{"formula": "TiIrZn2", "sg": "#216", "case": "Ta dopant on a Ti site (Ta_Ti), 1 in 8", "xc": "HSE06", "density of states within about 0.4 eV of the Fermi level [states/eV per atom]": 0.519}
{"formula": "La2Au4ZnGa3", "sg": "#115", "case": "In dopant on a Ga site (In_Ga) (5-fold site), 1 in 12", "xc": "r²SCAN+SOC", "density of states within about 0.4 eV of the Fermi level [states/eV per atom]": 0.521}
{"formula": "Hf5ZrS3", "sg": "#146", "xc": "PBEsol", "energy of formation [eV/atom]": -1.11}
{"formula": "Pt2Cu3", "sg": "#12", "case": "neutral Pt vacancy defect (Vac_Pt), 30-atom cell", "xc": "HSEsol", "density of states within about 0.4 eV of the Fermi level [states/eV per atom]": 0.318}
{"formula": "YPdGa", "sg": "Pnma", "case": "(001) surface, 15.0 Å film", "xc": "HSE06", "computed band gap [eV]": 0.00}
{"formula": "SrRu2GeAs", "sg": "I4mm", "case": "neutral Sr interstitial, 25-atom cell, from the pure elements", "xc": "rev-vdW-DF2", "remark": "doubtful: it includes the strain energy of another functional's geometry", "defect formation energy [eV]": 5.08}
{"formula": "Pd2Te3", "sg": "#164", "case": "(10-10)-oriented surface, 7.1 Å film", "xc": "HSE06", "density of states within about 0.2 eV of the Fermi level [states/eV per atom]": 0.265}
{"formula": "Ni2CoRu3Si4", "sg": "#10", "xc": "PBEsol", "density of states within about 0.4 eV of the Fermi level [states/eV per atom]": 0.743}
{"formula": "ordered NbAs0.375P0.625", "sg": "#35", "case": "neutral P-on-As antisite (P_As) (site 1 of 2), 32-atom cell, from the pure elements", "xc": "PET-MAD-S 1.6 (machine-learned potential)", "defect formation energy [eV]": -0.71}
{"formula": "Ag3SiTe4", "sg": "#31", "xc": "LDA", "density of states within about 0.4 eV of the Fermi level [states/eV per atom]": 0.540}
{"formula": "Ba3O", "sg": "#67", "case": "(110)-oriented surface, 6.0 Å film", "xc": "r2SCAN", "surface energy [J/m2]": 0.35}
{"formula": "ordered InAs0.25Sb0.75", "sg": "#6", "case": "neutral Sb-on-In antisite (Sb_In) (site 1 of 4), 32-atom cell, from the pure elements", "xc": "PET-MAD-S 1.6 (machine-learned potential)", "defect formation energy [eV]": 1.33}
{"formula": "Ti2NbSn", "sg": "#123", "case": "neutral Ti-on-Sn antisite (Ti_Sn), 32-atom cell", "xc": "r2SCAN", "mean outward shift of the defect site's first shell of neighbours [Å]": -0.024, "largest shift of a host atom [Å]": 0.055}
{"formula": "HgAs2", "sg": "#164", "case": "(11-20)-oriented surface, 9.2 Å film", "xc": "vdW-DF3-opt2", "ionization energy [eV]": 4.88}
{"formula": "ordered Mg0.2Cd0.8S0.6Se0.4", "sg": "#1", "case": "neutral Se vacancy defect (Vac_Se) (next to 3 Cd and 1 Mg), 30-atom cell, from the pure elements", "xc": "PBEsol", "defect formation energy [eV]": 2.77}
{"formula": "ZrCu3", "sg": "C2/m", "xc": "r²SCAN+D3(BJ)-ATM", "density of states within about 0.4 eV of the Fermi level [states/eV per atom]": 0.821}
{"formula": "CaMnCl4", "case": "Ga substituting for Mn in a sheet, 1 in 6", "xc": "LDA", "electron affinity [eV]": 5.85}
{"formula": "SrCaAg", "sg": "#107", "case": "(100)-oriented surface, 5.7 Å film", "xc": "r2SCAN", "work function [eV]": 3.04}
{"formula": "CdAt2", "sg": "#12", "xc": "r²SCAN+rVV10", "hole mass (harmonic mean over directions) [m_e]": 0.641, "shear modulus (Hill average) [GPa]": 8.84, "Young's modulus (Hill average) [GPa]": 22.91, "Poisson's ratio (Hill average)": 0.296}
{"formula": "Hf2NiAl3", "sg": "#166", "case": "Zr dopant on a Hf site (Zr_Hf), 1 in 8", "xc": "PBEsol+DMFT", "largest lasting moment of a d shell in the paramagnet [μB]": 0.082, "largest instantaneous moment of a d shell [μB]": 1.023}
{"formula": "NaH3ZnO3", "sg": "P42bc", "case": "(110) surface, 7.6 Å film", "xc": "HSEsol", "electron affinity [eV]": 2.50}
{"formula": "SrPtIn4", "sg": "#63", "case": "(110)-oriented surface, 8.8 Å film", "xc": "WC", "remark": "doubtful: it includes the strain energy of another functional's geometry", "surface energy [J/m2]": 0.96}
{"formula": "In2Se", "sg": "C2/m", "case": "(100) surface, 9.1 Å film", "xc": "HSE06", "remark": "doubtful", "electron affinity [eV]": 3.86}
{"formula": "Sn2Si9C", "sg": "P3m1", "xc": "PBEsol", "density of states within about 0.4 eV of the Fermi level [states/eV per atom]": 0.172}